First-principles data

* HS2V (R3m), under uniaxial strain of +3% in the [1-100] direction, other dimensions fixed: GW (G0W0@HSE06) computed lowest direct band-gap energy E_dir 2.770 eV
* IrNi2PtSc2 (C2/c): r²SCAN average volume per atom 15.1 Å3/atom
* Li3NpS4 (C2/c): HISS maximum site-projected spin moment 2.511 Bohr magnetons
* CSi (P-4m2): GFN1-xTB (tight binding) (remark: doubtful: the cell is unstable against strain in DFT) elastic modulus C11 242.6 GPa, elastic modulus C12 96.38 GPa, elastic modulus C13 189.3 GPa, elastic modulus C33 399.4 GPa, elastic modulus C44 -68.16 GPa
* Co2Fe4MnNi (I4/mmm): r²SCAN elastic modulus C13 137.6 GPa, elastic modulus C33 262.1 GPa, elastic modulus C44 121.0 GPa, maximum site-projected spin moment 2.994 Bohr magnetons, orbital contribution to the magnetic moment of the most magnetic element 0.043 Bohr magnetons, VRH Poisson's ratio 0.278
* Ba2LaO6Ta (R-3), -0.75% uniaxial deformation along [1-100]: evGW0@r²SCAN (remark: doubtful: the cells may differ in a second way, such as a distortion that only some of them made, so their differences needn't come from the stated change) computed band gap 5.39 eV
* Al6AsS4 (Cmcm): r²SCAN (remark: without LO-TO splitting) maximum zone-center phonon frequency (no LO-TO splitting) 433 1/cm
* CoFe6Ni5 (P2/m), P = 3 GPa: r²SCAN DOS near E_F (about ±0.4 eV) 0.654 states/eV per atom, spin polarization ratio near the Fermi energy -59.20 %, maximum site-projected spin moment 2.827 Bohr magnetons
* LaNi4Al (Cmmm): BLYP DOS near E_F (about ±0.2 eV) 0.456 states/eV per atom
* InTe2 (P63/mmc): MS-B86bl (remark: doubtful: it includes the strain energy of another functional's geometry) relative energy vs. the Cmcm polymorph 131.2 meV atom⁻¹
* Ag7Zn3 (C2/m): r²SCAN+D4 computed band gap 0.00 eV
* MnNi4Pt3 (P4/mmm): PET-OMat-S (machine-learned potential) (remark: not the ground state) E_f -0.09 eV per atom